Calculated properties

- reaction Co(cyclo[C(CHCH3)CHCHCHCH])(EtCp)* → Co(EtCp)* + cyclo[C(CHCH3)CHCHCHCH]* on Co(0001): rev-vdW-DF2 d$_{TS}$(Co-C), breaking bond 2.42 Å, transition-state imaginary-mode wavenumber with immobile slab atoms, sign dropped 76 1/cm, net Bader charge of the adsorbate at the transition state -1.05 e, ZPE correction to the forward barrier -0.02 eV